Computed values

gaseous 4-ClC6H4NH2, name: 4-chloroaniline
functional: binary-encounter-Bethe (BEB) theory on Hartree-Fock orbitals with an ωB97M-V threshold
remark: not checked against measurements
total electron-impact ionization cross section Q_ion(50 eV): 16.4 Å²
total electron-impact ionization cross section Q_ion(70 eV): 17.4 Å²
total electron-impact ionization cross section Q_ion(100 eV): 17.0 Å²
total electron-impact ionization cross section Q_ion(200 eV): 13.5 Å²
total electron-impact ionization cross section Q_ion(500 eV): 7.92 Å²
total electron-impact ionization cross section Q_ion(1000 eV): 4.80 Å²